Calculated properties

Formula & Symmetry & Functional & Result \\
\hline
ordered LaIr$_2$Sn$_{1.5}$Ge$_{0.5}$ & P-4m2 & r2SCAN & 5d-projected electron count per La site in the occupied bands 2.1; occupied La 5d band center relative to the Fermi level -2.55 eV; 4f-projected electron count per La site in the occupied bands 0.2; occupied La 4f band center relative to the Fermi level -1.72 eV; 5d-projected electron count per Ir site in the occupied bands 8.2; occupied Ir 5d band center relative to the Fermi level -2.60 eV \\
C10H6Br2Cl4CuN2 & C2/c & r2SCAN+rVV10 & 3d-projected electron count per Cu site in the occupied bands 9.3; VBM-referenced center of mass of the occupied Cu 3d partial DOS -2.10 eV; 2p-projected electron count per C site in the occupied bands 2.7; VBM-referenced center of mass of the occupied C 2p partial DOS -5.40 eV; 2p-projected electron count per N site in the occupied bands 3.5; VBM-referenced center of mass of the occupied N 2p partial DOS -5.30 eV \\
Y$_3$O (yttrium oxide) & P6$_3$22 & r2SCAN & 4d-projected electron count per Y site in the occupied bands 1.9; occupied Y 4d band center relative to the Fermi level -1.55 eV; 2p-projected electron count per O site in the occupied bands 4.9; occupied O 2p band center relative to the Fermi level -5.79 eV \\
SrP5 & P21/m & r2SCAN & 3p-projected electron count per P site in the occupied bands 3.6; occupied P 3p band center relative to the Fermi level -3.70 eV \\